First-principles data

An osmium atom occupying an aluminum lattice site in wurtzite aluminum nitride (space group P63mc, no. 186) (charge +1) was studied in r2SCAN meta-GGA (remark: such values missed their lab check, which had only other elements), where its initial-state chemical shift of the Al 2p binding energy with respect to the defect-free host, averaged over 3 atoms located 2.9 Å from the center of the defect equals 0.56 eV, its initial-state chemical shift of the Al 2p binding energy with respect to the defect-free host, averaged over 6 atoms located 3.2 Å from the center of the defect equals 0.52 eV, its initial-state Al 2p core-level binding energy shift relative to the pristine crystal for an atom 3.3 Å from the defect center equals 0.43 eV and its initial-state Al 2p core-level binding energy shift relative to the pristine crystal for an atom 4.7 Å from the defect center equals 0.72 eV. Si on Al's site next to interstitial O in alpha-Al2O3 (space group R-3c) (charge +1) was studied in r2SCAN meta-GGA (remark: such values missed their lab check, which had only other elements), where its initial-state Al 2p core-level binding energy shift relative to the pristine crystal for an atom 2.8 Å from the defect center equals 0.46 eV, its initial-state Al 2p core-level binding energy shift relative to the pristine crystal for an atom 2.9 Å from the defect center equals 0.70 eV, its initial-state ΔBE(Al 2p) w.r.t. perfect crystal (one atom at r = 3.2 Å from defect center, 3rd highest value of 3 site types at this r) equals 0.41 eV, its initial-state ΔEB(Al 2p) w.r.t. perfect crystal (one atom at r = 3.2 Å from defect center, 2nd highest value of 3 site types at this r) equals 0.57 eV, its Al 2p binding energy shift from the defect-free crystal in the initial-state approximation, for one atom 3.2 Å from the defect centre (highest value of 3 site types at this distance) equals 0.67 eV and its initial-state Al 2p core-level binding energy shift relative to the pristine crystal for an atom 3.3 Å from the defect center equals 0.39 eV.